DFT results

At the TASK level, a slab cut parallel to the (010) plane of InBi (around 8 Å in thickness, indices relative to the ordered structure's axes, outermost In exchanged for Ga) (remark: doubtful: the run may have ended in a false, metastable or unconverged electronic or spin state) shows a density of states within about 0.2 eV of the Fermi level of 0.484 states/eV per atom. At the DFT (PBEsol) level, the (100) surface of CaMgCu (P4/nmm) (12.7 Å film) shows a density of states within about 0.2 eV of the Fermi level of 0.613 states/eV per atom. At the DFT-LDA level, the (110) surface plane of MgCo3Al2 (P4/mmm) (6.1-Å-thick slab) shows a density of states within about 0.2 eV of the Fermi level of 1.276 states/eV per atom, a spin polarisation near the Fermi level of -48.97 % and a largest spin moment on one atom of 0.594 μB. According to r²SCAN+SOC, the (100) surface of Rh2Pd (I4/mmm) (6.7 Å film) has a density of states within about 0.2 eV of the Fermi level of 1.958 states/eV per atom. At the hybrid DFT (HSE06) level, the (11-20) surface plane of PtNiF2 (R-3m) (8.4-Å-thick slab) shows a density of states within about 0.2 eV of the Fermi level of 0.076 states/eV per atom, a spin polarisation near the Fermi level of -0.91 % and a largest spin moment on one atom of 1.779 μB. At the DFT (PBEsol) level, the (100) surface plane of Fe2Zr2CSi2 (C2/m) (11.9-Å-thick slab) shows a density of states within about 0.2 eV of the Fermi level of 0.640 states/eV per atom, a spin polarisation near the Fermi level of -3.64 % and a largest spin moment on one atom of 1.651 μB. According to DFT (r2SCAN), the (001) surface plane of In2Al (C2/c) (8.9-Å-thick slab) (remark: doubtful) has a density of states within about 0.2 eV of the Fermi level of 0.390 states/eV per atom. According to DFT (PBEsol), the (010) surface plane of TaMn2B4 (Immm) (4.7-Å-thick slab) has a density of states within about 0.2 eV of the Fermi level of 0.522 states/eV per atom, a spin polarisation near the Fermi level of -16.79 % and a largest spin moment on one atom of 2.347 μB.